| Formula | System | Functional | Ga-O Wiberg bond order (bond to the leaving group) | Intrinsic atomic orbital charge on the central Ga [e] | Intrinsic atomic orbital charge on the leaving O [e] |
|---|---|---|---|---|---|
| first intermediate in the aqueous cleavage of the Ga-O bond of Ga(OH)2(H2O)-OSi(OH)3 (a cluster model of a silicate of Ga) by H2O2 (keeping its O-O bond) | 3 further explicit waters, etchant at 1 mol/L, a path on which the metal first binds the new group; at this point: with the bond whole and a new group other than water on the metal | ωB97M-V/SMD//B3LYP-D4 | 0.59 | 1.33 | -1.02 |